Calculations on C36H30N4 (space group P-1) with B1WC yield a calculated minimum direct energy gap of 1.318 eV.
Calculations on V2Ti2SSe7 (space group P3m1, no. 156) (lattice fixed to that of Ti2Mo2SSe7) with HSE06+D3(BJ) yield a largest atomic spin magnetic moment of 1.278 μ_B.